Simulation summary

Mg8CuZn2 (space group C2/m)
functional: r2SCAN
⟨q_Bader⟩(Mg): 1.34 e
⟨q_Bader⟩(Cu): -3.83 e
⟨q_Bader⟩(Zn): -3.43 e

SrAg10Ga2 (space group Fmmm)
functional: r2SCAN
⟨q_Bader⟩(Sr): 1.43 e
⟨q_Bader⟩(Ag): -0.17 e
⟨q_Bader⟩(Ga): 0.12 e